First-principles data

Rh3W (space group No. 139), (100) facet, film thickness 9.5 Å
functional: r2SCAN
mean NN distance: 2.596 Å
height difference between the highest and lowest nuclei in the film: 7.735 Å
minimum nearest-neighbour distance: 2.549 Å

In4Ti5 (space group No. 139), (110) facet, film thickness 14.3 Å
functional: r2SCAN
mean NN distance: 2.875 Å
height difference between the highest and lowest nuclei in the film: 13.00 Å
minimum nearest-neighbour distance: 2.755 Å

Bi2IInS4 (space group No. 12), (010) facet, film thickness 9.8 Å
functional: HSE06
mean NN distance: 2.632 Å
height difference between the highest and lowest nuclei in the film: 8.743 Å
minimum nearest-neighbour distance: 2.348 Å

MoTa4W, film with its surfaces parallel to the (110) planes, roughly 9 Å in thickness, outermost W sites occupied by Ti
functional: PBEsol
mean NN distance: 2.698 Å
vertical height h between the lowest and highest atoms: 6.830 Å
nearest-neighbor distance between a substituted site and the rest of the film: 2.772 Å

Mo2S2SeTe (space group No. 6), isolated sheet, 3L
functional: r2SCAN+D3(BJ)
mean NN distance: 2.471 Å
vertical height h between the lowest and highest atoms: 16.77 Å
average layer-to-layer distance: 6.623 Å

ZnGePAs (space group Cc), (010) surface, 7.8 Å film
functional: HSE06
mean NN distance: 2.336 Å
height difference between the highest and lowest nuclei in the film: 6.623 Å
minimum nearest-neighbour distance: 2.217 Å

CoPdSb2 (space group No. 164), (10-10) facet, film thickness 17.1 Å
functional: r2SCAN
mean NN distance: 2.564 Å
height difference between the highest and lowest nuclei in the film: 15.82 Å
minimum nearest-neighbour distance: 2.470 Å

AlBaCu2 (space group No. 59), (010) facet, film thickness 10.4 Å
functional: r2SCAN
mean NN distance: 2.621 Å
height difference between the highest and lowest nuclei in the film: 9.040 Å
minimum nearest-neighbour distance: 2.415 Å

CoGeMnTi (space group No. 216), (110) facet, film thickness 6.1 Å
functional: PBEsol
mean NN distance: 2.428 Å
height difference between the highest and lowest nuclei in the film: 4.269 Å
minimum nearest-neighbour distance: 2.360 Å

AlGaIn3Sb5 (space group No. 44), (100) facet, film thickness 4.5 Å
functional: HSE06
mean NN distance: 2.697 Å
height difference between the highest and lowest nuclei in the film: 3.281 Å
minimum nearest-neighbour distance: 2.614 Å

HfO6Pt2 (space group No. 162), (10-10) facet, film thickness 13.5 Å
functional: r2SCAN
mean NN distance: 1.986 Å
height difference between the highest and lowest nuclei in the film: 12.01 Å
minimum nearest-neighbour distance: 1.956 Å

In3GaTe2Se2, sheet
functional: r2SCAN
mean NN distance: 2.652 Å
vertical height h between the lowest and highest atoms: 5.585 Å
cell length a: 4.116 Å
cell parameter along the b axis: 7.125 Å
avg. distance from Se to its 3 NNs: 2.622 Å
avg. distance from Te to its 3 NNs: 2.802 Å

Ca2Pd3Sc (space group No. 123), (101) facet, film thickness 9.6 Å
functional: r2SCAN
mean NN distance: 2.775 Å
height difference between the highest and lowest nuclei in the film: 8.488 Å
minimum nearest-neighbour distance: 2.606 Å

Mg2Au9 (space group C2/m), (001) surface, 6.2 Å film
functional: r2SCAN
mean NN distance: 2.767 Å
height difference between the highest and lowest nuclei in the film: 5.343 Å
minimum nearest-neighbour distance: 2.733 Å

La2IrGe, (100) film, about 11 Å thick (on the ordered crystal's own axes), with Sc for the outermost La
functional: PBEsol
mean NN distance: 2.764 Å
vertical height h between the lowest and highest atoms: 9.125 Å
nearest-neighbor distance between a substituted site and the rest of the film: 2.739 Å

Fe3Pt (space group No. 194), (0001) facet, film thickness 19.2 Å
functional: PBEsol
mean NN distance: 2.558 Å
height difference between the highest and lowest nuclei in the film: 17.01 Å
minimum nearest-neighbour distance: 2.510 Å